Computed values

compound	system	method	remark	EB(Pt 4f7/2) (EF = 0, calibrated to one experimental line) [eV]	Pt 4f7/2 CLS relative to the substrate component [eV]
bare (111)-oriented platinum surface	surface Pt atom (bonded to 9 Pt, and to O of the adsorbate; 0.1 Å above the adsorbate-free surface's top heavy atom; one of 3 alike) beside intact adsorbed RuO4, adsorbed at a surface density of 0.94 × 10¹⁴ per cm²	RPBE ΔSCF on r2SCAN+rVV10 geometries	its lab check passed, but had no case like this	71.31	0.25